{"formula": "monoclinic Ag3Au8", "sg": "#12", "xc": "PET-MAD-S 1.6 (machine-learned potential)", "lowest optical phonon frequency at Γ (imaginary shown as negative) [1/cm]": 38.74}
{"formula": "monoclinic C6H8Cl2N2Ni", "sg": "#13", "xc": "rVV10", "lowest optical phonon frequency at Γ (imaginary shown as negative) [1/cm]": 33.50}
{"formula": "orthorhombic Pt3CoSc4", "sg": "#25", "xc": "MACE-MPA-0 (machine-learned potential)", "remark": "doubtful: it relaxed to a cell whose proportions differ from the given one's by over 8%", "lowest optical phonon frequency at Γ (imaginary shown as negative) [1/cm]": 47.10}
{"formula": "tetragonal Ir2UGe2", "sg": "#139", "xc": "CHGNet 0.3.0 (machine-learned potential)", "remark": "not the ground state", "lowest optical phonon frequency at Γ (imaginary shown as negative) [1/cm]": 19.46}
{"formula": "trigonal YLi2NaP2", "sg": "#164", "xc": "PBEsol", "lowest optical phonon frequency at Γ (imaginary shown as negative) [1/cm]": 139.8}
{"formula": "rhombohedral ordered Cd0.25Hg0.5Zn0.25Te", "sg": "#160", "xc": "PET-MAD-S 1.6 (machine-learned potential)", "lowest optical phonon frequency at Γ (imaginary shown as negative) [1/cm]": 17.22}
{"formula": "hexagonal CuFeSr2P2", "sg": "#187", "xc": "PET-OMat-S (machine-learned potential)", "remark": "not the ground state", "lowest optical phonon frequency at Γ (imaginary shown as negative) [1/cm]": 90.83}
{"formula": "orthorhombic FeWV6", "sg": "#38", "xc": "HSE06", "lowest optical phonon frequency at Γ (imaginary shown as negative) [1/cm]": 165.3}
{"formula": "tetragonal CHN", "sg": "I4mm", "case": "at 1.5 GPa", "xc": "vdW-DF-cx", "lowest optical phonon frequency at Γ (imaginary shown as negative) [1/cm]": 271.5}
{"formula": "cubic RuLiSrBaO6", "sg": "#216", "xc": "HSE06", "lowest optical phonon frequency at Γ (imaginary shown as negative) [1/cm]": -28.93}
{"formula": "rhombohedral TlLaTe2", "sg": "#166", "xc": "MACE-MPA-0 (machine-learned potential)", "lowest optical phonon frequency at Γ (imaginary shown as negative) [1/cm]": 33.80}
{"formula": "Ag8Tl", "sg": "I4/mmm", "xc": "PBEsol", "lowest optical phonon frequency at Γ (imaginary shown as negative) [1/cm]": 71.38}
{"formula": "hexagonal germanium carbide", "sg": "#194", "case": "-2.4% uniaxial strain along [0001]", "xc": "GFN1-xTB (tight binding)", "remark": "doubtful: it relaxed to a cell whose proportions differ from the given one's by over 8%", "lowest optical phonon frequency at Γ (imaginary shown as negative) [1/cm]": 21.08}
{"formula": "trigonal Hf2CN4", "sg": "#164", "xc": "PBEsol", "lowest optical phonon frequency at Γ (imaginary shown as negative) [1/cm]": 115.2, "average ε∞": 6.537, "isotropically averaged refractive index n(λ → ∞)": 2.557, "ne − no": 0.385}
{"formula": "V5AlC2", "sg": "P-6m2", "xc": "PET-OMAD-S (machine-learned potential)", "lowest optical phonon frequency at Γ (imaginary shown as negative) [1/cm]": -75.96}
{"formula": "AuAlSiSe4", "sg": "I-4", "xc": "PBEsol", "lowest optical phonon frequency at Γ (imaginary shown as negative) [1/cm]": 37.05, "average ε∞": 9.070, "isotropically averaged refractive index n(λ → ∞)": 3.012}